formula; symmetry; functional; mean field temperature [K]; Curie Weiss temperature [K]
EuCaRb₂Sb₂; #115; r2SCAN+U; 28; -30
RbLiFe2I8; P-3; r2SCAN+U+rVV10; 32; -96